MgTi2Sn in P4/mmm, magnesium-site gold (Au_{Mg}), 1 in 8 by PET-OMAD-S (machine-learned potential) -> substitutional energy -0.85 eV
KAsS3 in P21, neutral missing arsenic atom (v_{As}), 30-atom cell by BLYP+D3(BJ) -> total spin moment per cell 1 μ_B, largest single-site spin moment (m_max) 0.374 μ_B
Ba2BiTaO6 in C2/m, tantalum-site ruthenium (Ru_{Ta}), 1 in 4 by DFT-PBEsol -> computed gap between the highest occupied and lowest unoccupied levels 0.642 eV
MoOCl4 (molybdenum oxytetrachloride) in I4, oxygen-site fluorine (F_{O}), 1 in 4 by HSE06+D3(BJ) (remark: doubtful: the cell's symmetry or starting geometry may have kept it from a lower structure) -> computed gap between the highest occupied and lowest unoccupied levels 0.000 eV
Ba5CaMg4 (101) in P4/mmm, 16.7 Å film by DFT-PBEsol -> surface energy σ 0.53 J/m²
HfPt2S6 in R-3, two-dimensional crystal, 2 layers by GW (G₀W₀@PBEsol) -> computed direct gap E_g,dir 2.477 eV
LaOAt in P4/nmm, two-dimensional crystal, 1 layer by LAK -> E_vac − E_CBM 2.51 eV
Rh4Ni in Immm by DFT-PBEsol -> D(E) averaged from about 0.2 eV below to about 0.2 eV above E_F 1.507 states/eV per atom, Voigt–Reuss–Hill shear modulus 148.7 GPa, Hill Young's modulus E_H 379.6 GPa, Poisson's ratio (Voigt–Reuss–Hill average) 0.276, longitudinal sound velocity v_l (polycrystalline) 6.314 km s⁻¹, polycrystalline transverse sound velocity 3.512 km s⁻¹